First-principles data

Within rev-vdW-DF2, substitutional Ti on the Rh site 0.8 Å below the Si-terminated (011) surface of MnP-type RhSi (axes b < a < c) is found to have a height of Ti above the clean surface's top atoms of -0.54 Å, a displacement of Ti from the lattice site of 0.27 Å, a distance from Ti to the nearest Si of 2.50 Å, a distance from Ti to the nearest Rh of 2.69 Å, a Bader charge of Ti of 1.25 e and a largest displacement of a host atom of 0.27 Å. Within rev-vdW-DF2, Al/Ru-terminated RuAl(110) with one Al atom 2.1 Å below the surface replaced by Ti is found to have a height of Ti above the clean surface's top atoms of -2.08 Å, a displacement of Ti from the lattice site of 0.04 Å, a distance from Ti to the nearest Ru of 2.59 Å, a distance from Ti to the nearest Al of 2.97 Å, a Bader charge of Ti of 1.32 e and a largest displacement of a host atom of 0.05 Å.